DFT results

[r2SCAN] cubic InNiSb [F-43m] (remark: doubtful): density of states within about 0.4 eV of the Fermi energy = 0.318 states/eV per atom
[GAM] WRh2Co, (100) surface slab, film thickness ca. 8 Å, {0001} surface in the underlying hexagonal setting, Ir substitution at the outermost Co positions: net spin moment = 0.2 μB per atom
[HSE06] monoclinic Pb5Sn2Se2Te5 [Cm], Al substitutional on Sn (next to 3 Se and 3 Te), 1 out of 6 (remark: doubtful: it includes the strain energy of another functional's geometry): substitution energy E_sub = 0.4 eV
[PBEsol] orthorhombic ZrAuGa [Pnma]: density of states within about 0.4 eV of the Fermi energy = 0.390 states/eV per atom
[r2SCAN] Fe5Co [P-1]: atomic volume = 12 Å³ per atom
[PBEsol+DMFT] tetragonal FeAlGe [I4mm]: maximum PM-phase persistent d-shell moment = 0.723 μ_B, largest unscreened (instantaneous) d-shell local moment = 1.766 μ_B
[PBEsol] FeB-type HfSi [Pnma], (001) surface, 5.2 Å film: density of states within about 0.2 eV of the Fermi energy = 0.944 states/eV per atom
[PBEsol] hexagonal TiO [P-62m], La substitutional on Ti (6-fold site), 1 out of 18: substitution energy E_sub = 2.6 eV
[LDA] tetragonal Mg5AgZn2 [I4/mcm], Cd substitutional on Zn, x_Cd = 12.5%: density of states within about 0.4 eV of the Fermi energy = 0.334 states/eV per atom
[HSE06] Pt2CuAl3 [P-4m2]: density of states within about 0.4 eV of the Fermi energy = 0.320 states/eV per atom
[r2SCAN] ZrCoPt2, (100) surface slab, ~8 Å thick ({110} of the parent tetragonal lattice), outermost Co replaced by Fe: net spin moment = 0.5 μB per atom
[HISS] filled skutterudite YRu4P12, Sb substitutional on P, 1 out of 24 (remark: doubtful: the average over energy may be far from the value at the Fermi level itself, and can even change the other way): density of states within about 0.4 eV of the Fermi energy = 0.095 states/eV per atom